Computed values

Within PET-MAD-S 1.6+D3(BJ) (machine-learned potential), Cs4HFI2 (Cmmm) (remark: doubtful: the cell and its end members may not have kept one structure) is found to have a mixing enthalpy with respect to P4/mbm Cs2FI and P4/mbm Cs2HI of 2.744 meV atom⁻¹.